Simulation summary

* hexagonal IrGe (P6₃/mmc, hexagonal): SCAN (remark: doubtful: it includes the strain energy of another functional's geometry) energy relative to the Pnma structure 48.31 meV/atom
* tetragonal uranium diantimonide (USb₂) (P4/nmm, tetragonal): HSE06 hybrid DFT (remark: not the ground state; doubtful: it includes the strain energy of another functional's geometry) energy relative to the Pnma structure 19.41 meV/atom
* cubic PdTiGe (F-43m, cubic): DFT-LDA (remark: doubtful: it includes the strain energy of another functional's geometry) energy relative to the Pnma structure 102.5 meV/atom
* monoclinic Rh₂Ta (C2/m, monoclinic): PET-OMat-S (machine-learned potential) energy relative to the Pnma structure 8.93 meV/atom